DFT results

1. Cd<sub>3</sub>Se<sub>2</sub>Te(0 1 0) slab [Cc], 11.4 Å film: hybrid DFT (HSE06) calculated smallest direct gap 1.931 eV
2. Pt<sub>9</sub>YCa<sub>2</sub> [C2/m], strontium replacing calcium (SrCa), 1 in 6: DFT (r2SCAN) substitution energy 0.38 eV
3. MgZr2In [I4/mmm], (100) surface, 4.4 Å film: hybrid DFT (HSE06) work function 3.45 eV
4. CaRhCu4 [F-43m], Zn substituting for Cu, 1 in 16: hybrid DFT (HSE06) density of states within about 0.4 eV of the Fermi level 0.331 states/eV per atom
5. NiCo<sub>5</sub>NbTa [P4/mmm], iron replacing cobalt (FeCo) (next to 8 Co and 4 Nb), 1 in 20: DFT (r2SCAN) density of states within about 0.4 eV of the Fermi level 0.504 states/eV per atom, spin polarisation near the Fermi level -65.46 %, net spin moment of the cell 11.51 μB, largest spin moment on one atom 2.251 μB
6. In<sub>4</sub>IrCa(0 0 1) slab [Pmma], 14.9 Å film: hybrid DFT (HSE06) calculated band gap 0.00 eV
7. Zn<sub>3</sub>Ag<sub>3</sub>Mg, (0001) film, about 9 Å thick (on the ordered crystal's own axes): optPBE-vdW work function 4.58 eV
8. PtRhSi [F-43m], iron replacing platinum (FePt), 1 in 8: DFT (r2SCAN) lattice constant a 5.618 Å, mean distance from the doped site to its 4 nearest neighbours 2.490 Å, change in volume per atom -0.146 %
9. PtMo<sub>2</sub>Ti<sub>3</sub> [P4/mmm]: r²SCAN+D3(BJ)-ATM density of states within about 0.4 eV of the Fermi level 0.935 states/eV per atom
10. Mo<sub>8</sub>Ta(1 1 0) slab [I4/mmm], 13.3 Å film: DFT (r2SCAN) surface energy 3.05 J/m2
11. NbRbS<sub>3</sub> [Cmc2<sub>1</sub>]: DFT (PBEsol) lattice constant a 7.025 Å, lattice constant b 12.13 Å, lattice constant c 5.885 Å, density 3.636 g/cm³, mean distance to the nearest neighbour 2.539 Å, shortest distance between two atoms 2.260 Å
12. NpAsSe [P4/nmm], neutral arsenic vacancy (VAs), 24-atom cell: hybrid DFT (HSE06) largest spin moment on one atom 3.582 μB